Simulation summary

crystal  space group  case  functional  remark  result
BiMnSiO₅  C2/c  -  HSE06  -  atomic volume 12.0 Å3/atom
NbAl₂C₃  P3  -  r2SCAN+rVV10  -  calculated bandgap energy 0.00 eV
Sr₂YMn₂FeO₉  P2₁/c  -  r2SCAN+U  -  E_f -2.64 eV per atom
manganese dibromide (MnBr₂)  P-3m1  -  r2SCAN+U+rVV10  -  atomic volume 26.6 Å3/atom
manganese dichloride (MnCl₂)  Pnnm  -  r2SCAN+rVV10  -  calculated bandgap energy 2.94 eV
Ti₂MnFeRuCu  P4/nmm  -  r2SCAN  -  atomic volume 13.5 Å3/atom
CrTa₉Nb₂S₆  Pma2  double counting: fixed, bands: pbesol, kelvin: 600  PBEsol+DMFT at 600 K with a fixed double counting  -  smaller of the magnetic-ion shares of the valence and conduction band edge states in DMFT, taken as 0 when no gap exists or a wide band sets it 0.00 %
NiTeO₄  Pnc2  -  r2SCAN+U  -  largest site-resolved magnetic moment 1.70 Bohr magnetons; net magnetization 0.00 T; energy by which FM order is favored over the best competing order -13 meV per magnetic atom
SbTeBr  Pnma  -  r2SCAN+rVV10  -  atomic volume 32.8 Å3/atom
CrMo₄O₁₅  Cm  -  r2SCAN+rVV10  -  D_calc 4.28 g/cm^3; E_coh 5.50 eV per atom
LaMnAsTe  I-4m2  -  r2SCAN+rVV10  -  magnetic moment per atom 0.00 μB/atom
BaZnSbTe₄  Pc  -  r2SCAN  -  atomic volume 34.3 Å3/atom
CaRu₂Se₅  Pmn2₁  -  r2SCAN  -  atomic volume 20.3 Å3/atom
SmCoSi  P4/nmm  -  r2SCAN  -  shear modulus of elasticity 48 GPa; E-modulus 120 GPa
(H3O)LiSO4  Pna21  (110) surface  r2SCAN  perhaps lowered by a distortion  surface energy σ 0.29 J/m^2
LiSrP  P63/mmc  -  DD-RSH-CAM with spin-orbit coupling  -  calculated bandgap energy 2.27 eV